Simulation summary

* Mg3Ga8Al2Sn3P16 (space group P-42c): DFT-r2SCAN formation energy from the elements -0.49 eV atom⁻¹
* CaSnAs (space group P4/nmm): DFT-PBEsol formation energy from the elements -0.75 eV atom⁻¹
* CsGaS₂-mC64: DFT-r2SCAN formation energy from the elements -1.26 eV atom⁻¹
* CsCo₂₀Ge₆ (space group P3̄m1, no. 164): DFT-r2SCAN formation energy from the elements 0.05 eV atom⁻¹
* Mg₂Hf₂C (space group P3̄m1, no. 164): DFT-r2SCAN formation energy from the elements -0.46 eV atom⁻¹
* NbMoTe₄ (space group Pmn2₁, no. 31): r²SCAN+D4 formation energy from the elements -0.41 eV atom⁻¹
* NiIn₅Nb₆O₂₄ (space group P1̄, no. 2): DFT-r2SCAN formation energy from the elements -2.42 eV atom⁻¹
* In₆As₂Se₅S (space group Pm, no. 6): r²SCAN+rVV10 formation energy from the elements -0.55 eV atom⁻¹
* KNaSr₄Si₄P₂N₁₂ (space group P2₁, no. 4): DFT-PBEsol formation energy from the elements -1.08 eV atom⁻¹
* Mg₃Pd (space group P6₃/mmc, no. 194): DFT-r2SCAN formation energy from the elements -0.39 eV atom⁻¹
* Cs₂Sn₂Te₅ (space group I4̄2m, no. 121): HSE06+D3 formation energy from the elements -0.52 eV atom⁻¹
* natisite-type Li₂TiGeO₅: DFT-r2SCAN formation energy from the elements -2.53 eV atom⁻¹